Calculated properties

formula & space group & case & functional & remark & result \\
\hline
C & Fd-3m & Mo migration by the interstitial mechanism, path: the lowest for long-range travel, charge 0 & DFT-HSE06 & - & activation barrier for hopping 4.13 eV \\
cubic RuSi & Pm$\bar{3}$m, No. 221 & tungsten diffusion via vacancies, substituting for Ru, as a complex with a vacant Ru site & DFT-r2SCAN & not checked against measurements; activation energies built on it missed their lab check & migration barrier in all three dimensions 3.74 eV; E$_{saddle}$,max (solute hops) − E$_{min}$ (solute–vacancy pair) 3.74 eV \\
ZrC & Fm-3m & Sb migration by the vacancy mechanism, on Zr's site, paired with a vacancy of Zr & optB86b-vdW on r2SCAN geometries & not checked against measurements; a lower path may be missing; activation energies built on it missed their lab check & migration barrier in all three dimensions 5.40 eV; E$_{saddle}$,max (solute hops) − E$_{min}$ (solute–vacancy pair) 3.12 eV \\
diffusion of the pair of substitutional Ta and a vacancy on Ni sites along the Σ5 (310)[001] symmetric tilt grain boundary in CsCl-type NiAl & - & - & DFT-r2SCAN & not checked against measurements; a lower path may exist & ΔE$_m$ ([001]) 2.20 eV; ΔE$_m$ ([1$\bar{3}$0]) 4.94 eV; lowest-direction migration energy relative to bulk -0.57 eV; migration barrier in the easiest direction minus the bulk's, plus the segregation energy -2.86 eV \\
tetragonal IrO$_2$ & P4$_2$/mnm, No. 136 & germanium diffusion via vacancies, substituting for Ir, as a complex with a vacant Ir site & optB86b-vdW on r2SCAN geometries & not checked against measurements; activation energies built on it missed their lab check & migration barrier E$_m$ (∥ [1$\bar{1}$0]) 4.55 eV; upper bound on the migration barrier for three-dimensional diffusion 4.55 eV; E$_{saddle}$,max (solute hops) − E$_{min}$ (solute–vacancy pair) 3.16 eV \\
C-type Y$_2$O$_3$ & - & Ca$_{\mathrm{i}}$ migration, path: the lowest for long-range travel, charge +2 & DFT-HSE06 & not checked against measurements & activation barrier for hopping 1.62 eV; activation volume for migration (positive when the barrier increases with pressure) 5.6 Å^3; dE_m/dε for in-plane biaxial strain, (001) plane (ε > 0 in tension, min. over orientations) -186 meV/%; biaxial strain sensitivity of the activation energy for migration, (001) plane, tension positive, signed maximum over orientations 33 meV/%; smallest signed change in migration barrier per unit tensile strain over all orientations, uniaxial stress along [110] -159 meV/%; largest (most positive) strain coefficient of the migration energy among orientations, under uniaxial tension along [110] 52 meV/% \\
cubic NiSi$_2$ & Fm$\bar{3}$m, No. 225 & copper diffusion via vacancies, substituting for Si, as a complex with a vacant Si site & PBEsol on r2SCAN geometries & not checked against measurements; activation energies built on it missed their lab check & migration barrier in all three dimensions 1.51 eV; E$_{saddle}$,max (solute hops) − E$_{min}$ (solute–vacancy pair) 1.51 eV \\
fluorite CaF$_2$ & - & La$_{\mathrm{i}}$ migration, path: the lowest for long-range travel, charge +3 & DFT-PBEsol & not checked against measurements & activation barrier for hopping 2.96 eV; activation volume for migration (positive when the barrier increases with pressure) 16.9 Å^3; dE_m/dε for in-plane biaxial strain, (001) plane (ε > 0 in tension, min. over orientations) -180 meV/%; biaxial strain sensitivity of the activation energy for migration, (001) plane, tension positive, signed maximum over orientations -105 meV/%; smallest signed change in migration barrier per unit tensile strain over all orientations, uniaxial stress along [110] -55 meV/%; largest (most positive) strain coefficient of the migration energy among orientations, under uniaxial tension along [110] -12 meV/% \\